DFT results

crystal & space group & case & functional & remark & result & measured \\
\hline
AsCl$_{2}$Pr$_{3}$S$_{5}$ & Cc & (010) surface, 2 Cl termination above 3 Pr, As and 2 S & r2SCAN & 4f levels left out & computed gap at face 1.96 eV & - \\
As$_{4}$Cd$_{2}$Ge & Pnma & (100) surface, As termination above Cd$_{2}$As & r2SCAN & - & tensile surface stress averaged over directions 0.4 N/m & - \\
BaSrNF & R3m & (11-20) surface, ending in BaSrNF over BaSrNF & r2SCAN & - & outer atoms move out from slab middle (Ba) 0.52 Å; outer atoms move out from slab middle (Sr) -0.33 Å; outer atoms move out from slab middle (N) -0.25 Å; outer atoms move out from slab middle (F) -0.55 Å & - \\
Ba$_{2}$InO$_{6}$Sb & Fm$\bar{3}$m & (110) surface, 2 O termination above Ba$_{2}$InSbO$_{2}$ & r2SCAN & - & outer atoms move out from slab middle (O) -0.16 Å & - \\
CoSn3 & Cmce & (110) surface, ending in Sn over Sn and Co & r2SCAN & - & tensile surface stress averaged over directions -0.1 N/m & - \\
BiO$_{4}$Te & C2 & F at the O position (F$_{O}$), site 4c at 0.1 0.3 0.36 & HSE06 & - & transition level above valence band (+1/-1) 2.42 eV; transition level below conduction band (+1/-1) 1.33 eV & - \\
C10H18O4Sn2 & P-1 & (01-1) surface, ending in H over 2 H (out of 3 H), C, half a plane of H, Sn, HC, H (out of 3 H), C, H, 2 H and H & r²SCAN+rVV10 & - & outer atoms move out from slab middle (H) 0.35 Å & - \\
hexagonal boron nitride & - & diffusion of interstitial Li, 1+ charge state & RPA+ on r²SCAN's orbitals & this method missed its lab check & migration barrier (within the (0 0 1) plane) 0.44 eV & - \\
IGZO & Cmcm & Si at the Ga position (Si$_{Ga}$), in the growth that favours it most & r²SCAN with HSE06 band edges & - & formation energy with Fermi level at valence band top (charge +1) -2.73 eV; formation energy with Fermi level at valence band top (charge 0) -0.01 eV & - \\
CuNb2O6 & Pbcn & (100) surface, ending in half a plane of Cu over O & r2SCAN & - & moment within spheres of topmost atoms (Cu) 0.63 μB & - \\
strontium scandate & Cmcm & (001) surface, O termination above Sc, from the bulk band edges & HSE06 & - & ionization potential 6.7 eV & - \\
K2AgSb3O9 & Pn-3 & - & r2SCAN & - & nearest neighbours (Sb–O) 1.97 Å; nearest neighbours (Ag–O) 2.55 Å; nearest neighbours (K–O) 2.68 Å & - \\
Cu$_{2}$HgGe$_{0.733}$Sn$_{0.267}$S$_{4}$ & I$\bar{4}$2m & random solid solution & r2SCAN & - & formation energy -0.4 eV/atom & - \\
γ-elemental boron & - & (011) surface, B termination above B, B and B & r2SCAN & - & work function 4.0 eV & B (phase not stated): work function 4.45 eV (relatively uncertain, thermionic emission) \\
BeHgS$_{2}$ & I$\bar{4}$2d & S-site vacancy (V$_{S}$) & DD-RSH-CAM & - & transition level above valence band (+2/0) 1.37 eV; transition level below conduction band (+2/0) 1.48 eV & - \\
Co$_{3}$InS$_{2}$Sn & R$\bar{3}$m & (0001) surface, half a plane of In termination above S & r2SCAN & - & outer atoms move out from slab middle (In) -0.11 Å & - \\